First-principles data

compound & symmetry & case & theory & electron affinity χ [eV] \\
\hline
Ag$_2$GaAlSe$_4$ & I$\bar{4}$ & (102) facet, top layer Se, then Ag$_2$GaAlSe$_2$, from the bulk band edges & HSE & 4.33 \\
jeppeite (K2Ti6O13) & C2/m & (010) surface, ending in K2Ti6O13 over K2Ti6O13, from the bulk band edges & r²SCAN & 3.17 \\
LiUN$_2$ & I4$_1$/amd & (001) facet, top layer N, then LiU, from the bulk band edges & r²SCAN & 1.49 \\
ordered Cd$_{0.25}$Zn$_{0.75}$Se & P$\bar{4}$m2 & (114) facet, top layer CdZn$_3$Se$_4$, then CdZn$_3$Se$_4$, from the bulk band edges & HSE & 4.13 \\
Rb$_2$S$_5$ & P2$_1$2$_1$2$_1$ & (011) facet, top layer Rb (out of Rb$_2$S$_2$), then a half layer of S, RbS$_2$ (out of Rb$_2$S$_2$) and S, from the bulk band edges & HSE & 1.34 \\
thorianite (ThO$_2$) & - & (110) facet, top layer ThO$_2$, then ThO$_2$, from the bulk band edges & r²SCAN & 0.11 \\
CsMgBr3 (cesium magnesium bromide) & P6_3/mmc & (21-30)-oriented surface, terminated by a half layer of Br over Br (out of CsBr), Cs (out of CsBr), a half layer of Br and 2 Mg, from the bulk band edges & r2SCAN+rVV10 & 1.81 \\
Sr$_2$ZrTiO$_6$ & I4/m & (110) facet, top layer O, then ZrTiO$_2$, from the bulk band edges & HSE & 2.63 \\